Computed values

With r²SCAN, we obtain for AcNiSi3 (I4mm, no. 107) an Ac-6d N(E_F) per eV per Ac atom of 0.14, an Ac-5f N(E_F) per eV per Ac atom of 0.086, a Ni-3d N(E_F) per eV per Ni atom of 0.19 and a Si-3p N(E_F) per eV per Si atom of 0.16. Calculations on YCo3 (Cmcm) with r²SCAN yield an Y-4d N(E_F) per eV per Y atom of 0.41 and a Co-3d N(E_F) per eV per Co atom of 0.58. With r²SCAN, we obtain for FeCoZnGe (I-4m2) a Fe-3d N(E_F) per eV per Fe atom of 0.50, a Co-3d N(E_F) per eV per Co atom of 0.70, a Zn-3d N(E_F) per eV per Zn atom of 0.011, a Ge-4s N(E_F) per eV per Ge atom of 0.022 and a Ge-4p N(E_F) per eV per Ge atom of 0.15. Calculations on Cu2SF (Imma, no. 74) with r²SCAN yield a Cu-3d N(E_F) per eV per Cu atom of 0.48, a S-3p N(E_F) per eV per S atom of 0.63 and a F-2p N(E_F) per eV per F atom of 0.11. With r²SCAN, we obtain for SrMg11 (I41/amd, no. 141) a Sr-4d N(E_F) per eV per Sr atom of 0.75. With r²SCAN, we obtain for CaMg5Pd2 (Immm, no. 71) a Ca-3d N(E_F) per eV per Ca atom of 0.65 and a Pd-4d N(E_F) per eV per Pd atom of 0.12. With r²SCAN, we obtain for Sr3In2Sn2 (Immm) a Sr-4d N(E_F) per eV per Sr atom of 0.32, an In-5s N(E_F) per eV per In atom of 0.041, an In-5p N(E_F) per eV per In atom of 0.23, a Sn-5s N(E_F) per eV per Sn atom of 0.002 and a Sn-5p N(E_F) per eV per Sn atom of 0.17. Calculations on TmCoC (P42/mmc, no. 131) with r²SCAN yield a Tm-5d N(E_F) per eV per Tm atom of 0.094, a Co-3d N(E_F) per eV per Co atom of 0.64 and a C-2p N(E_F) per eV per C atom of 0.096. Calculations on ZnMnAsO6 (P-31c) with r2SCAN+U yield a Zn-3d N(E_F) per eV per Zn atom of 0.068, a Mn-3d N(E_F) per eV per Mn atom of 0.23, an As-4s N(E_F) per eV per As atom of 0.001, an As-4p N(E_F) per eV per As atom of 0.007 and an O-2p N(E_F) per eV per O atom of 0.56. Calculations on LaNiPtGa2 (P4/nmm, no. 129) with r²SCAN yield a La-5d N(E_F) per eV per La atom of 0.73, a La-4f N(E_F) per eV per La atom of 0.083, a Ni-3d N(E_F) per eV per Ni atom of 0.58, a Pt-5d N(E_F) per eV per Pt atom of 0.21, a Ga-4s N(E_F) per eV per Ga atom of 0.052 and a Ga-4p N(E_F) per eV per Ga atom of 0.51. Calculations on La3Pt8In (R3m) with r²SCAN yield a La-5d N(E_F) per eV per La atom of 0.56, a La-4f N(E_F) per eV per La atom of 0.091, a Pt-5d N(E_F) per eV per Pt atom of 0.31, an In-5s N(E_F) per eV per In atom of 0.053 and an In-5p N(E_F) per eV per In atom of 0.74. With r²SCAN, we obtain for NbPd2Au (Pmmn, no. 59) a Nb-4d N(E_F) per eV per Nb atom of 1.43, a Pd-4d N(E_F) per eV per Pd atom of 0.27 and an Au-5d N(E_F) per eV per Au atom of 0.11. Calculations on CoIr (Cm, no. 8) with r²SCAN yield a Co-3d N(E_F) per eV per Co atom of 0.89 and an Ir-5d N(E_F) per eV per Ir atom of 0.75. With r2SCAN+rVV10, we obtain for ReCl6 (R-3) a Re-5d N(E_F) per eV per Re atom of 1.69 and a Cl-3p N(E_F) per eV per Cl atom of 0.29. Calculations on Ca2Ag7 (Cmcm) with r²SCAN yield a Ca-3d N(E_F) per eV per Ca atom of 0.40 and an Ag-4d N(E_F) per eV per Ag atom of 0.034. Calculations on Sr3Ni2 (Cmmm, no. 65) with r²SCAN yield a Sr-4d N(E_F) per eV per Sr atom of 0.40 and a Ni-3d N(E_F) per eV per Ni atom of 0.52. Calculations on TiNiSi-type YPdAl with r²SCAN yield an Y-4d N(E_F) per eV per Y atom of 0.57, a Pd-4d N(E_F) per eV per Pd atom of 0.12 and an Al-3p N(E_F) per eV per Al atom of 0.43. With r²SCAN, we obtain for LaIrPd (Imma, no. 74) a La-5d N(E_F) per eV per La atom of 0.54, a La-4f N(E_F) per eV per La atom of 0.072, an Ir-5d N(E_F) per eV per Ir atom of 0.56 and a Pd-4d N(E_F) per eV per Pd atom of 0.29. Calculations on Cs3NaU2Se6 (C2/m, no. 12) with r2SCAN+rVV10 yield a U-6d N(E_F) per eV per U atom of 0.055, a U-5f N(E_F) per eV per U atom of 0.85 and a Se-4p N(E_F) per eV per Se atom of 0.040. Calculations on Ti5Ni3 (I4/mcm, no. 140) with r²SCAN yield a Ti-3d N(E_F) per eV per Ti atom of 1.47 and a Ni-3d N(E_F) per eV per Ni atom of 0.48. Calculations on Ba2Au3Al4Sn (P-4m2, no. 115) with r²SCAN yield a Ba-5d N(E_F) per eV per Ba atom of 0.65, an Au-5d N(E_F) per eV per Au atom of 0.088, an Al-3p N(E_F) per eV per Al atom of 0.51, a Sn-5s N(E_F) per eV per Sn atom of 0.054 and a Sn-5p N(E_F) per eV per Sn atom of 0.29. With r²SCAN, we obtain for TaNbO4 (P2/c, no. 13) a Ta-5d N(E_F) per eV per Ta atom of 0.079, a Nb-4d N(E_F) per eV per Nb atom of 0.54 and an O-2p N(E_F) per eV per O atom of 0.022. Calculations on Y3Fe7Si2 (R-3m, no. 166) with r²SCAN yield an Y-4d N(E_F) per eV per Y atom of 0.45, a Fe-3d N(E_F) per eV per Fe atom of 0.34 and a Si-3p N(E_F) per eV per Si atom of 0.19. With r²SCAN, we obtain for Ca2ZnAl3 (Cm, no. 8) a Ca-3d N(E_F) per eV per Ca atom of 0.36, a Zn-3d N(E_F) per eV per Zn atom of 0.010 and an Al-3p N(E_F) per eV per Al atom of 0.36. With r²SCAN, we obtain for LaPd4Ga2Al (R-3m, no. 166) a La-5d N(E_F) per eV per La atom of 0.86, a La-4f N(E_F) per eV per La atom of 0.084, a Pd-4d N(E_F) per eV per Pd atom of 0.24, a Ga-4s N(E_F) per eV per Ga atom of 0.073, a Ga-4p N(E_F) per eV per Ga atom of 0.51 and an Al-3p N(E_F) per eV per Al atom of 0.31. With r²SCAN, we obtain for MgHf2Co3 (P4/mmm, no. 123) a Hf-5d N(E_F) per eV per Hf atom of 0.54 and a Co-3d N(E_F) per eV per Co atom of 0.36. With r²SCAN, we obtain for LaMgPd2Ge2 (P-3m1) a La-5d N(E_F) per eV per La atom of 0.78, a La-4f N(E_F) per eV per La atom of 0.098, a Pd-4d N(E_F) per eV per Pd atom of 0.29, a Ge-4s N(E_F) per eV per Ge atom of 0.026 and a Ge-4p N(E_F) per eV per Ge atom of 0.61. Calculations on Ca3Au4Ge2 (C2/m, no. 12) with r²SCAN yield a Ca-3d N(E_F) per eV per Ca atom of 0.37, an Au-5d N(E_F) per eV per Au atom of 0.10, a Ge-4s N(E_F) per eV per Ge atom of 0.041 and a Ge-4p N(E_F) per eV per Ge atom of 0.73. Calculations on Sc4PdCu2In (R-3m, no. 166) with r²SCAN yield a Sc-3d N(E_F) per eV per Sc atom of 0.93, a Pd-4d N(E_F) per eV per Pd atom of 0.13, a Cu-3d N(E_F) per eV per Cu atom of 0.13, an In-5s N(E_F) per eV per In atom of 0.020 and an In-5p N(E_F) per eV per In atom of 0.37. Calculations on Ca12Ni6In (Im-3, no. 204) with r²SCAN yield a Ca-3d N(E_F) per eV per Ca atom of 0.30, a Ni-3d N(E_F) per eV per Ni atom of 0.28, an In-5s N(E_F) per eV per In atom of 0.013 and an In-5p N(E_F) per eV per In atom of 1.01. Calculations on CaLa2PdIn3Ge2 (Amm2, no. 38) with r²SCAN yield a Ca-3d N(E_F) per eV per Ca atom of 0.22, a La-5d N(E_F) per eV per La atom of 0.61, a La-4f N(E_F) per eV per La atom of 0.077, a Pd-4d N(E_F) per eV per Pd atom of 0.25, an In-5s N(E_F) per eV per In atom of 0.077 and an In-5p N(E_F) per eV per In atom of 0.25. Calculations on Y12Ni5Bi (Immm, no. 71) with r²SCAN yield an Y-4d N(E_F) per eV per Y atom of 0.86, a Ni-3d N(E_F) per eV per Ni atom of 0.37, a Bi-6s N(E_F) per eV per Bi atom of 0.036 and a Bi-6p N(E_F) per eV per Bi atom of 0.24.